First-principles data

Within PBE+D3(BJ), a free-standing 2D crystal of alpha-HfNBr (1 layer thick) is found to have an electron affinity (EA) of 4.0 eV.